Computed values

crystal  space group  case  theory  remark  result
Ag2SiTe3  Cmc21  (010) surface, 3.8 Å film  r²SCAN  -  calculated lowest direct bandgap 1.695 eV
trigonal TaMo$_2$N$_3$  No. 162  (10-10)-oriented surface, 12.9 Å thick layer  HSE06  -  work function Φ 3.71 eV
CsCl-type iron monosilicide  -  -  optPBE-vdW  doubtful  N(E) within ~0.4 eV of E$_F$ 0.497 states/eV per atom
trigonal RbMgIrCl$_6$  No. 149  neutral interstitial H atom, 27 atoms per supercell  r2SCAN+rVV10  -  calculated maximum gap around the Fermi energy 1.754 eV; calculated gap between the highest occupied and lowest unoccupied levels 0.531 eV
Sc9Bi3CN2  P-3m1  -  PET-OMat-S (machine-learned potential)  -  transverse elastic wave velocity in the polycrystal 2.717 km s⁻¹; elastic Debye temperature θ$_D$ 340.3 K
Mg6AuBi2  P-62m  -  PET-OMat-S (machine-learned potential)  -  bulk modulus B$_0$ 45 GPa
tetragonal Sr$_2$ScO$_3$Cl  No. 129  (1 0 0)-oriented surface, 8.1 Å thick layer  r²SCAN  -  electron affinity χ 1.29 eV
tetragonal BaRuIrGe$_2$  No. 119  (1 0 0)-oriented surface, 4.3 Å thick layer  r2SCAN+SOC  doubtful: it includes the strain energy of another functional's geometry  E$_{surf}$ 1.44 J/m²
orthorhombic CaMn$_2$NP  No. 63  (1 0 0)-oriented surface, 7.1 Å thick layer  PBEsol  doubtful  spin polarization near the Fermi level -2.50 %
trigonal MnSeTe  No. 156  -  rVV10  -  net magnetic moment μ 1.01 μB per atom
hexagonal MgSc$_4$C$_2$S  No. 187  (11-20)-oriented surface, 6.7 Å thick layer  r2SCAN+D3(BJ)  -  E$_{surf}$ 1.71 J/m²
tetragonal PtPd$_4$MgGe  No. 123  -  LDA  -  N(E) within ~0.4 eV of E$_F$ 0.690 states/eV per atom
tetragonal Sc$_4$In$_2$O  No. 139  neutral antisite In on the Sc sublattice (10-fold site), 35 atoms per supercell  HISS  -  N(E) within ~0.4 eV of E$_F$ 0.229 states/eV per atom
monoclinic Be$_4$HfZr  No. 12  -  RPA@r2SCAN  -  energy of mixing ΔE$_{mix}$ (reference states: Be$_2$Hf and Be$_2$Zr, both in space group P6/mmm) 0.369 meV atom⁻¹
monoclinic FeNi$_3$B$_2$  No. 5  neutral B vacancy (next to 2 B, 4 Fe and 4 Ni), 36 atoms per supercell  PBEsol  -  N(E) within ~0.4 eV of E$_F$ 0.722 states/eV per atom; spin polarization near the Fermi level -24.33 %; total spin magnetic moment of the cell 14.87 μB; largest single-site spin moment (m$_{max}$) 2.233 μB
Ni3Ti-type TiPt$_3$  -  Au-on-Pt substitution (site 1 of 2), x_Au = 8.33%  r²SCAN  -  N(E) within ~0.4 eV of E$_F$ 0.555 states/eV per atom